Calculated properties

Formula, Space group, Functional, Result
orthorhombic Fe4Ni3Si, Immm, r2SCAN, elastic constant (C44) 97.3 GPa; elastic constant (C55) 112 GPa; elastic constant (C66) 90.0 GPa
Pd3Ag, Pm-3m, r2SCAN, elastic constant (C11) 193 GPa; elastic constant (C12) 140 GPa; elastic constant (C44) 73.2 GPa
orthorhombic YScCo2Al, Imm2, r2SCAN, elastic constant (C11) 149 GPa; elastic constant (C12) 80.4 GPa; elastic constant (C13) 80.3 GPa; elastic constant (C22) 176 GPa; elastic constant (C23) 54.4 GPa; elastic constant (C33) 113 GPa
tetragonal Ca6As2ON, P4/mmm, r2SCAN, elastic constant (C11) 126 GPa; elastic constant (C12) 32.6 GPa; elastic constant (C13) 32.1 GPa; elastic constant (C33) 119 GPa; elastic constant (C44) 45.3 GPa; elastic constant (C66) 44.2 GPa
tetragonal Tl2SeBr6, I4/m, r²SCAN+rVV10, elastic constant (C11) 39.0 GPa; elastic constant (C12) 9.3 GPa; elastic constant (C13) 18.8 GPa; elastic constant (C33) 29.1 GPa; elastic constant (C44) 6.8 GPa; elastic constant (C66) 4.2 GPa
Ca4MgPd3, I4/mcm, r2SCAN, elastic constant (C11) 78.4 GPa; elastic constant (C12) 45.5 GPa; elastic constant (C13) 31.4 GPa; elastic constant (C33) 75.6 GPa; elastic constant (C44) -0.4 GPa; elastic constant (C66) 27.8 GPa
orthorhombic CrIr2, Pnma, r2SCAN, elastic constant (C11) 516 GPa; elastic constant (C12) 133 GPa; elastic constant (C13) 148 GPa; elastic constant (C22) 523 GPa; elastic constant (C23) 147 GPa; elastic constant (C33) 520 GPa
monoclinic RhPdZn4, C2/m, r2SCAN, elastic constant (C46) -1.9 GPa
tetragonal WCr4, I4/m, r2SCAN, elastic constant (C16) -28.5 GPa
triclinic C22H16N2O2, P-1, r²SCAN+rVV10, elastic constant (C44) 5.9 GPa; elastic constant (C55) 12.2 GPa; elastic constant (C66) 10.7 GPa; elastic constant (C14) 1.5 GPa; elastic constant (C15) -0.5 GPa; elastic constant (C16) 1.1 GPa
monoclinic V3Ni4P4, Pm, r2SCAN, elastic constant (C44) 113 GPa; elastic constant (C55) 95.9 GPa; elastic constant (C66) 116 GPa; elastic constant (C15) 2.1 GPa; elastic constant (C25) -2.2 GPa; elastic constant (C35) 10.2 GPa
monoclinic Sc6AsP5, C2/m, r2SCAN, elastic constant (C46) 17.4 GPa
rhombohedral YFe2Ni, R-3m, r2SCAN, elastic constant (C11) 174 GPa; elastic constant (C12) 61.5 GPa; elastic constant (C13) 83.7 GPa; elastic constant (C33) 205 GPa; elastic constant (C44) 37.8 GPa; elastic constant (C14) 10.4 GPa
Co4MnS8, C2/m, r2SCAN, elastic constant (C46) -9.3 GPa
rhombohedral La2Rh3Ir, R-3m, r2SCAN, elastic constant (C11) 230 GPa; elastic constant (C12) 120 GPa; elastic constant (C13) 113 GPa; elastic constant (C33) 253 GPa; elastic constant (C44) 45.4 GPa; elastic constant (C14) 14.7 GPa
orthorhombic CaNiPtO4, Imma, r²SCAN+U, elastic constant (C44) 55.8 GPa; elastic constant (C55) 55.6 GPa; elastic constant (C66) 0.0 GPa
orthorhombic Ti2NbSnN, Cmcm, r2SCAN, elastic constant (C11) 217 GPa; elastic constant (C12) 99.4 GPa; elastic constant (C13) 170 GPa; elastic constant (C22) 205 GPa; elastic constant (C23) 120 GPa; elastic constant (C33) 251 GPa
trigonal InGaIrO6, P-31c, r2SCAN, elastic constant (C11) 321 GPa; elastic constant (C12) 152 GPa; elastic constant (C13) 124 GPa; elastic constant (C33) 202 GPa; elastic constant (C44) 77.0 GPa; elastic constant (C15) 1.7 GPa
triclinic Na2Zn(SeO4)2·2H2O, P-1, r2SCAN, elastic constant (C44) 25.5 GPa; elastic constant (C55) 23.1 GPa; elastic constant (C66) 21.2 GPa; elastic constant (C14) 4.0 GPa; elastic constant (C15) 0.8 GPa; elastic constant (C16) -11.6 GPa
tetragonal FePt12Al3, P4/mmm, r2SCAN, elastic constant (C11) 340 GPa; elastic constant (C12) 204 GPa; elastic constant (C13) 202 GPa; elastic constant (C33) 344 GPa; elastic constant (C44) 118 GPa; elastic constant (C66) 119 GPa
orthorhombic VCoNi2, Amm2, r2SCAN, elastic constant (C44) 120 GPa; elastic constant (C55) 82.3 GPa; elastic constant (C66) 87.1 GPa
monoclinic C7H7NO6Zn, C2/c, r²SCAN+rVV10, elastic constant (C11) 127 GPa; elastic constant (C12) 41.0 GPa; elastic constant (C13) 12.1 GPa; elastic constant (C22) 113 GPa; elastic constant (C23) 23.1 GPa; elastic constant (C33) 24.8 GPa
orthorhombic GdAsTe, Pnma, r²SCAN+rVV10, elastic constant (C11) 123 GPa; elastic constant (C12) 53.6 GPa; elastic constant (C13) 38.1 GPa; elastic constant (C22) 130 GPa; elastic constant (C23) 36.3 GPa; elastic constant (C33) 122 GPa
monoclinic La3Ge3Br2, C2/m, r²SCAN+rVV10, elastic constant (C46) -2.9 GPa
A-type Tm2SiO5, -, r2SCAN, elastic constant (C11) 240 GPa; elastic constant (C12) 126 GPa; elastic constant (C13) 36.6 GPa; elastic constant (C22) 297 GPa; elastic constant (C23) 113 GPa; elastic constant (C33) 223 GPa
tetragonal V4WMn5, P4/mmm, r2SCAN, elastic constant (C11) 192 GPa; elastic constant (C12) 43.0 GPa; elastic constant (C13) 66.3 GPa; elastic constant (C33) 212 GPa; elastic constant (C44) 88.0 GPa; elastic constant (C66) 86.0 GPa
Tl2SnTe5, I4/mcm, r²SCAN+rVV10, elastic constant (C11) 35.5 GPa; elastic constant (C12) 19.8 GPa; elastic constant (C13) 17.5 GPa; elastic constant (C33) 67.3 GPa; elastic constant (C44) 13.5 GPa; elastic constant (C66) 16.5 GPa
rhombohedral Nb6Al7, R-3m, r2SCAN, elastic constant (C11) 289 GPa; elastic constant (C12) 91.8 GPa; elastic constant (C13) 87.4 GPa; elastic constant (C33) 305 GPa; elastic constant (C44) 92.6 GPa; elastic constant (C14) -6.1 GPa
triclinic SrMo6Se4S4, P1, r2SCAN, elastic constant (C44) 26.3 GPa; elastic constant (C55) 28.6 GPa; elastic constant (C66) 29.3 GPa; elastic constant (C14) -10.0 GPa; elastic constant (C15) -7.2 GPa; elastic constant (C16) 9.7 GPa
LiCa2Ge3, Pnnm, r2SCAN, elastic constant (C44) 28.1 GPa; elastic constant (C55) 42.8 GPa; elastic constant (C66) 32.5 GPa
triclinic YPSe2S2, P-1, r²SCAN+rVV10, elastic constant (C44) 10.0 GPa; elastic constant (C55) 13.6 GPa; elastic constant (C66) 10.1 GPa; elastic constant (C14) 1.5 GPa; elastic constant (C15) -7.9 GPa; elastic constant (C16) -8.7 GPa
tetragonal TaAu3, P4/mmm, r2SCAN, elastic constant (C11) 232 GPa; elastic constant (C12) 132 GPa; elastic constant (C13) 157 GPa; elastic constant (C33) 205 GPa; elastic constant (C44) 56.7 GPa; elastic constant (C66) 32.5 GPa